First-principles data

compound  symmetry  theory  result
C17H12Cl2N2O2Pb  P-1, no. 2  r2SCAN+rVV10  elastic modulus c44 4.8 GPa; elastic modulus c55 10.9 GPa; elastic modulus c66 3.2 GPa; elastic modulus c14 -2.8 GPa; elastic modulus c15 -0.1 GPa; elastic modulus c16 -2.1 GPa
AlTi4Te8  F-43m, no. 216  r2SCAN+rVV10  D_calc 5.76 g cm⁻³
K6GaAs3  P21/m  r2SCAN+rVV10  average electron effective mass 0.23 m_e
HfTi2Ir2In3  Amm2, no. 38  r²SCAN  B0 147 GPa